Task: estimate the r²SCAN+D3(BJ) result for AlTaSe3S (#12).
Answer: DOS within ~0.4 eV of EF 0.151 states/eV per atom

Task: estimate the AM05 result for Sc2RuCo(1 1 0) (#225) (4.4 Å thick) (remark: doubtful: it includes the strain energy of another functional's geometry).
Answer: surface energy γ 2.05 J m⁻²

Task: estimate the HLE16 result for a neutral H interstitial in Bi2WO6 (P42/mnm) (36-atom cell).
Answer: net magnetic moment of the simulation cell (spin only) 1 Bohr magnetons

Task: estimate the HSEsol result for a (11-20) film of ScInS2 (about 7 Å thick (on the ordered crystal's own axes), with Se for the outermost S).
Answer: VBM depth below vacuum 5.10 eV

Task: estimate the rVV10 result for a nanosheet of Ta2S (#129) (2L).
Answer: cleaving energy 0.71 J m⁻²

Q: What does BEEF-vdW give for a neutral missing Zr atom (v_Zr) (site 2 of 2) in Zr4SnC2Sb (#187) (32 atoms/cell)?
A: The DOS within ~0.4 eV of EF is 0.434 states/eV per atom.

Task: estimate the HSE06 hybrid DFT result for Mg3Ti5BiO15 (#1) (two solute atoms near each other).
Answer: lattice parameter along the a axis 7.096 Å, b lattice parameter 9.265 Å, cell parameter along the c axis 9.346 Å and minimum distance between the two bismuth atoms 3.166 Å

Task: estimate the PET-MAD-S 1.6 (machine-learned potential) result for Cu8GaAl2 (#2).
Answer: B0 127 GPa

Task: estimate the EAM (force field) result for PtPd8 (I4/mmm).
Answer: B0 193 GPa

Q: What does DFT (PBEsol) give for In substituting for Nb in D022 NbPd3 (I4/mmm) (1 in 9)?
A: The substitution energy E_sub is 0.01 eV.

Q: What does PET-OMat-S (machine-learned potential) give for a Pb substitutional on In (Pb_In) (12-fold site) in YbCoIn5 (#123) (1/20 substitution)?
A: The substitution energy E_sub is 0.39 eV.

Q: What does r²SCAN+D3(BJ) give for ordered Sb2S1.5Se0.5Te (#160)?
A: The C13 is 19.53 GPa, the C33 is 37.55 GPa, the C44 is 19.87 GPa and the VRH Poisson's ratio is 0.261.